formula, space group, case, theory, remark, result
m-hafnium oxide, -, "Te(O) defect, lowest-energy structure taken separately for each charge", DD-r2SCAN, not checked against measurements, "lowest eigenvalue of the elastic dipole tensor in charge state +2, with the Fermi level at the VBM (positive for lattice expansion) 13.1 eV; intermediate principal value of the force dipole tensor (elastic dipole, positive for dilation of the crystal) in the +2 charge state, EF at the valence band top 20.6 eV; most positive principal value of the elastic dipole tensor for charge state +2, Fermi level pinned at the VBM (positive for an expansive defect) 31.8 eV"
zinc-blende AlAs, F-43m, "interstitial H, in the lowest form on its migration path", r2SCAN, not checked against measurements, "lowest eigenvalue of the elastic dipole tensor in charge state +1, with the Fermi level at the VBM (positive for lattice expansion) 3.9 eV; intermediate principal value of the force dipole tensor (elastic dipole, positive for dilation of the crystal) in the +1 charge state, EF at the valence band top 3.9 eV; most positive principal value of the elastic dipole tensor for charge state +1, Fermi level pinned at the VBM (positive for an expansive defect) 7.2 eV"
diamond cubic silicon, No. 227, "H(i)-Sb(Si), lowest-energy structure taken separately for each charge", DD-r2SCAN, the pair may not be bound, "lowest eigenvalue of the elastic dipole tensor in charge state +2, with the Fermi level at the VBM (positive for lattice expansion) 11.5 eV; intermediate principal value of the force dipole tensor (elastic dipole, positive for dilation of the crystal) in the +2 charge state, EF at the valence band top 11.7 eV; most positive principal value of the elastic dipole tensor for charge state +2, Fermi level pinned at the VBM (positive for an expansive defect) 15.8 eV"
IGZO (InGaZnO4), No. 10, "Li(Zn)-Al(Zn), ordered cation arrangement, most stable geometry at each charge q", r2SCAN, not checked against measurements, "P_min (q = 0), lowest principal value of the elastic dipole tensor Pij (P > 0 for expansion) -9.8 eV; middle principal value of the elastic dipole tensor Pij at q = 0 (positive = expands the crystal) -8.4 eV; maximum eigenvalue of the elastic dipole tensor Pij for q = 0 (positive = expansive) -7.5 eV"
baddeleyite (zirconia), -, "Cl(O) defect, lowest-energy structure taken separately for each charge", r2SCAN, not checked against measurements, "lowest eigenvalue of the elastic dipole tensor in charge state +1, with the Fermi level at the VBM (positive for lattice expansion) -3.7 eV; intermediate principal value of the force dipole tensor (elastic dipole, positive for dilation of the crystal) in the +1 charge state, EF at the valence band top 4.5 eV; most positive principal value of the elastic dipole tensor for charge state +1, Fermi level pinned at the VBM (positive for an expansive defect) 21.1 eV"
sapphire (alumina), -, "H(i)-V(O), lowest-energy structure taken separately for each charge", HSE06, not checked against measurements, "lowest eigenvalue of the elastic dipole tensor in charge state -3, with the Fermi level at the VBM (positive for lattice expansion) 6.6 eV; intermediate principal value of the force dipole tensor (elastic dipole, positive for dilation of the crystal) in the -3 charge state, EF at the valence band top 22.6 eV; most positive principal value of the elastic dipole tensor for charge state -3, Fermi level pinned at the VBM (positive for an expansive defect) 50.4 eV"
α-quartz silica, No. 154, "F(i) defect, lowest-energy structure taken separately for each charge", r2SCAN, the supercell may bias an open shell's anisotropy; not checked against measurements, "P_min (q = 0), lowest principal value of the elastic dipole tensor Pij (P > 0 for expansion) -0.9 eV; middle principal value of the elastic dipole tensor Pij at q = 0 (positive = expands the crystal) 5.9 eV; maximum eigenvalue of the elastic dipole tensor Pij for q = 0 (positive = expansive) 10.7 eV"
4H-silicon carbide, No. 186, "H(i)-C(i), lowest-energy structure taken separately for each charge", HSE06, not checked against measurements, "lowest eigenvalue of the elastic dipole tensor in charge state +1, with the Fermi level at the VBM (positive for lattice expansion) 11.8 eV; intermediate principal value of the force dipole tensor (elastic dipole, positive for dilation of the crystal) in the +1 charge state, EF at the valence band top 15.3 eV; most positive principal value of the elastic dipole tensor for charge state +1, Fermi level pinned at the VBM (positive for an expansive defect) 30.4 eV"